| compound | system | functional | remark | result |
|---|---|---|---|---|
| otherwise clean Si(001)-2×1 | reaction CH3* → CH2* + H* (decomposition of an adsorbed fragment; the group's H moves to a surface Si atom that is bonded to its site, and its C atom bonds to a surface Si atom that is bonded to its site) at neighbouring atoms of two dimers in one row (Si-CH3 and Si-H), 2.36 nm² cell | r2SCAN+rVV10 | - | saddle-point distance R(H···Si) of the bond formed in the reaction 1.57 Å; saddle-point distance R(C···Si) of the bond formed in the reaction 2.24 Å; saddle-point distance R(C···H) of the bond broken in the reaction 1.57 Å; imaginary wavenumber of the transition state (lower limit) 901 1/cm |
| β-Si₃N₄(0001) with respective NH₂ and NH surface densities of 6.0 and 6.0 nm⁻² | reaction N-H* + Si3H8 → N-SiH2(SiH3)* + SiH4 (first ligand exchange), 1.50 nm² cell | r2SCAN+rVV10 | the saddle covers only part of the step | saddle-point distance R(H···Si) of the bond formed in the reaction 2.11 Å; saddle-point distance R(Si···N) of the bond formed in the reaction 1.80 Å; saddle-point distance R(N···H) of the bond broken in the reaction 1.18 Å; Si-Si distance at the transition state (a bond that the reaction breaks) 3.57 Å; imaginary wavenumber of the transition state (lower limit) 434 1/cm |